[rev-vdW-DF2] C2H6N4Se2 (space group P21/c): direction-averaged hole mass mh (harmonic mean) = 1.322 mₑ
[HSE06 hybrid DFT] K2BaSnI6 (space group R3, No. 146), under 1 GPa (remark: doubtful): direction-averaged hole mass mh (harmonic mean) = 1.591 mₑ